At the HISS level, P_Si + H near the SiO2/Si(001) interface (7.8 angstroms inside the silicon from interface 1) (remark: one site in one model; shallow levels aren't counted; the passivant doesn't stay bonded at the defect) shows a stable charge state at the Si VBM of 2 e and a stable charge state with the Fermi level at the conduction band minimum of Si of 0.00 e.